Calculated properties

| Compound | Symmetry | Case | Functional | Remark | Result |
|---|---|---|---|---|---|
| hydrogenated amorphous carbon (a-C:H, 36 at.% H, C96H54 cell) | - | reaction C=C + HCl → C(Cl)-CH of one molecule with one C=C bond, at one 1.32 Å bond picked as typical, with the attacked C bonded to 3 C, and the double bond's other C to 1 H and 2 C at angles of 117° and 122° to the bond | r2SCAN+rVV10 | not checked against measurements; the glass is a bond-switching model | energy of the molecule beside the bond before it reacts (relative to the free gas and the empty glass) 1.03 eV |
| triniobium aluminide (Nb3Al) | Pm-3n, No. 223 | freestanding 0.98 nm thick membrane with (100) surface orientation, made, 7 atomic layers, both faces Al/Nb-terminated | DFT (r2SCAN) | this method missed its lab check on elements' work functions; magnetic here, unlike the bulk, perhaps spuriously | work function 4.23 eV |
| amorphous In-Ga-Zn oxide (In:Ga:Zn = 1:3:6) | - | O atom (bonded to 1 Ga and 2 Zn; to 1 In, 1 Ga and 1 Zn without the defect; 3.77 Å from the defect) at an O vacancy (charge +2; the missing O was bonded to 2 Ga and 2 Zn; nearest metals Zn at 2.1 Å, Ga at 2.5 Å, Zn at 2.5 Å, Ga at 3.3 Å and Ga at 3.3 Å) | DFT (r2SCAN) | not checked against measurements; a learned potential made the glass; includes a lasting rearrangement of the glass; without the cell's charged background, about 0.2 eV higher per unit of positive charge; with the core hole its sign may differ | initial-state O 1s binding-energy shift (relative to its element's mean in the defect-free film) -0.61 eV; initial-state O 1s binding-energy shift (relative to the same atom without the defect) -0.12 eV |
| monoclinic zirconia | - | pair made of a substitutional Si impurity at the Zr site and a substitutional N impurity at the O site, in its lowest form at each charge | hybrid DFT (HSE06) | the supercell may bias an open shell's anisotropy; not checked against measurements | change in formation energy at a hydrostatic volume change of +1.5% (charge +2, Fermi level at the valence band top) -82 meV; change in formation energy at -2% biaxial strain in the (001) plane (charge +2, Fermi level at the valence band top) -316 meV; change in formation energy at -1% strain under uniaxial stress along [100] (charge +2, Fermi level at the valence band top) -63 meV |
| PdLuGe | Imm2, No. 44 | r2SCAN structure, axes a < c < b | DFT-PBEsol | - | ballistic conductance per area (across the (111) plane) 0.363 ×10¹⁵ S/m² |
| rhodium aluminide (RhAl) | Pm-3m, No. 221 | vacancy-mediated migration of Zr, on Al's site, paired with a vacancy of Al, rich limits set by the pure elements or spontaneous vacancies, ignoring other compounds | DFT (r2SCAN) | this method missed its lab check; diffusion in real samples may be far faster | activation energy of diffusion with equilibrium vacancies (Rh-rich) 2.26 eV; activation energy of diffusion with equilibrium vacancies (Al-rich) 4.04 eV |
| θ-Al2O3 | C2/m | Ga on Al's site next to Mg on Al's site, charge 0, spin 1/2, on the Al site with 4 O at a mean 1.77 Å and the Al site with 6 O at a mean 1.93 Å, about C1 symmetry, nucleus: Mg with 6 O at 1.96 to 2.13 Å, part of the defect, 2.13 Å from the atom with the most spin | hybrid DFT (HSE06) | HSE06, which gave the structure, may spread the hole too far; the isotropic part lacks core polarization | principal ²⁵Mg hyperfine value (smallest in size) 1.26 MHz; principal ²⁵Mg hyperfine value (middle in size) 2.04 MHz; principal ²⁵Mg hyperfine value (largest in size) 2.05 MHz |
| aqueous cleavage of the Hf-O bond of Hf(OH)3-OY(OH)2(H2O) (a cluster model of doped or mixed HfO2) by F⁻ | - | 3 further explicit waters, etchant at 1 mol/L, a path on which the metal first binds the new group | B3LYP-D4/C-PCM | this method missed its lab check; the metal has fewer neighbors than in many solids, so may react far more easily than its film; the metal may hold too few waters; ωB97M-V's barriers on metals are below measured ones; forms with a further bridge, which can be much lower, were left out | Gibbs energy rise at 25 °C (between the two points that set ωB97M-V's barrier) 37.5 kJ/mol |
| Cu(111) (clean surface) | - | adsorbed product of the step ZnEt* → Zn* + Et* (earlier: ZnEt2 dissociates at its bond to Et), coverage 1.14 per nm² | r2SCAN on r2SCAN+rVV10 geometries | the product may have lower forms | work function with the adsorbate 3.89 eV |
| bare Al(111) | - | reaction OMe* → H2C=O* + H* (ligand's decomposition on a metal; following MeOH → OMe* + H), 1.10 nm² cell | RPBE//r2SCAN+rVV10 | not checked against measurements | reaction energy 0.96 eV |
| (111) surface of TiN with a full NH overlayer where the next nitrogen layer would lie | - | surface N atom (bonded to 3 Ti, and to Ti of the adsorbate; 0.2 Å above the adsorbate-free surface's top heavy atom) beside the adsorbed product of the step N-Ti(C5H5)(NMe2)2* + NH3 → N-Ti(C5H5)(NH2)(NMe2)* + HNMe2 (earlier: TiCp(NMe2)3 binds at N-H and loses NMe2 as HNMe2), coverage 1.08 per nm² | r2SCAN ΔSCF on r2SCAN+rVV10 geometries | its lab check passed, but had no case like this; an idealized termination; the product may have lower forms | core-level N 1s binding energy (from the Fermi level, calibrated to one measured line) 396.18 eV; core-level N 1s binding-energy shift (relative to the substrate's own line) -1.04 eV; initial-state part of the N 1s shift (relative to the substrate's own line) -1.04 eV; final-state (screening) part of the N 1s shift (relative to the substrate's own line) 0.00 eV |
| S at the coincidence interface of Ru(0001) with N-terminated TiN(111) | - | one solute atom per 1.01 nm², matched at 16:13 surface cells, rotated by 13.9°, TiN strained by 0.3% and 0.3% | DFT (r2SCAN) | this method missed its lab check; an idealized interface, with no sites tried inside the TiN | Rice-Wang change in the work of separation per solute atom (negative if embrittling) (solute on the TiN fracture surface) 0.35 eV; change in the work of separation per area (solute on the TiN fracture surface) 0.06 J/m² |